When a Se atom (in C6H17HfN2Se; bonded to H and Hf; accepting an H bond from O) of the adsorbed product of the step O-Hf(NEtMe)3* + H2Se → O-Hf(NEtMe)2(SeH)* + HNEtMe (earlier: Hf(NEtMe)4 binds at O-H and loses NEtMe as HNEtMe) on α-cristobalite SiO2(101) with 4.9 single silanols per nm² (coverage 0.61 per nm²) is calculated with r2SCAN+rVV10 (remark: the product may have lower forms), the interatomic distance between bonded Se and H atoms is 1.47 Å, the interatomic distance between bonded Se and Hf atoms is 2.64 Å, the H-bond distance as acceptor, measured to the H on the donor O is 2.27 Å and the vertical position with respect to the top non-H surface atom prior to adsorption is 2.0 Å.